Computed values

Calculations on CoNiK2H6 (P-3m1) with HSE06 hybrid DFT yield a mean atomic volume of 12.6 Å^3/atom.
With PET-OMat-S (machine-learned potential), we obtain for Ni8Pt2Co (C2/m) (biaxial ε_∥ = +1%, (010) plane) a total energy per atom referenced to zero strain of 1.660 meV per atom and an average in-plane stress (tensile positive) of 2.200 GPa.
Calculations on Zn2Pt2Co2ZrHf (P-4m2) (fixed HfZrCo2Ni2Zn2 cell) with DFT (PBEsol) yield a magnetization M of 0.07 Bohr magnetons per atom.
Calculations on VZrHfS6 (P312) with r2SCAN+D3(BJ) (remark: doubtful) yield a DOS near E_F (about ±0.2 eV) of 0.507 states/eV per atom.
With r2SCAN meta-GGA, we obtain for LiNbO3-type ZnSnO3 (R3c) a hole conductivity effective mass (directional harmonic mean) of 2.288 mₑ.
Calculations on Ga2In3As5 (C2) (ε_biax = +2.4% in the (100) plane, all other strains zero) with PET-OMat-S (machine-learned potential) yield a total energy per atom referenced to zero strain of 11.25 meV per atom and an average in-plane stress (tensile positive) of 2.610 GPa.
With HISS, we obtain for MoLi2Ag2O4 (C2/m) a theoretical band gap of 0.00 eV.
Calculations on GaIn5P5As (Pmm2) with SevenNet-l3i5 (machine-learned potential) yield a mean atomic volume of 25.9 Å^3/atom.
With rev-vdW-DF2, we obtain for MnC2N2S2 (C2/m) (uud spin arrangement) a magnetization M of 0.24 Bohr magnetons per atom.
With PET-OMat-S (machine-learned potential), we obtain for FeCu3F7 (Cmmm) a mean atomic volume of 12.6 Å^3/atom.
Calculations on Al3SbO7 (R3m) (on the lattice of Al3PO7) with G0W0+BSE yield an E_B of the lowest-lying direct exciton of 0.978 eV, a lowest bright exciton energy of 3.915 eV and a real part of the complex refractive index at 589 nm with excitonic effects of 1.824.
Calculations on AuPbTeF (P4/nmm) (on the lattice of AgPbTeF) with DFT (PBEsol) yield a shear modulus (VRH average) of 17.98 GPa, a VRH-averaged elastic modulus E of 49.05 GPa, a single-crystal elastic constant C11 of 96.66 GPa, a single-crystal elastic constant C12 of 44.12 GPa and a single-crystal elastic constant C13 of 52.59 GPa.
With DFT (PBEsol), we obtain for LuI3O9 (P2_1/c) a theoretical band gap of 3.17 eV.
Calculations on Zn4IrFe (C2/m) with HSE06 hybrid DFT yield an E_form of -0.20 eV/atom.
With v2-sregTM, we obtain for Sr2VNbO6 (C2/m) (spins ferromagnetic) a theoretical band gap of 0.00 eV.
With HSE06 hybrid DFT, we obtain for ZnAl2O4 (zinc aluminate) (I4_1/amd) (fixed ZnV2O4 cell) a theoretical smallest direct gap of 5.266 eV and a median optical transition energy of 12.91 eV.
With B1WC, we obtain for Bi2SrS4 (R-3m) a theoretical smallest direct gap of 1.859 eV.
Calculations on PdRbCsSi2 (P3m1) with HSE06 hybrid DFT yield an E_form of -0.06 eV/atom.
Calculations on CoY (Cmcm) (fixed YAl cell) with PBEsol+DMFT yield a largest screened d-shell local moment in the paramagnetic phase of 0.437 Bohr magnetons, a largest instantaneous d-electron local moment of 1.490 Bohr magnetons and a quasi-particle mass in units of the bare band mass of 1.714.
Calculations on La4SbP2Se (P2/m) with HSE06 hybrid DFT yield a θ_D^el of 291.3 K.
With PET-OMat-S (machine-learned potential), we obtain for Ni2Cu2RhNb (Imm2) a K_0 of 201 GPa.
Calculations on γ′-Co3Ti ([111] axis strained uniaxially by +2.4%) with PBEsol+DMFT yield a largest screened d-shell local moment in the paramagnetic phase of 0.353 Bohr magnetons, a largest instantaneous d-electron local moment of 1.616 Bohr magnetons and a quasi-particle mass in units of the bare band mass of 1.660.
With M08-HX, we obtain for BeCd5S5Te (P3m1) a theoretical band gap of 2.85 eV.
With DD-r2SCANH, we obtain for CsCN (cesium cyanide) (Pmmn) a theoretical smallest direct gap of 9.813 eV.